Calculated properties

Within PBEsol, Be₂AlGa₃O₈ (Pm, monoclinic) (remark: doubtful: it includes the strain energy of another functional's geometry) is found to have a mixing energy relative to BeGa₂O₄ and BeAl₂O₄ in the P21/m structure of 4.974 meV per atom.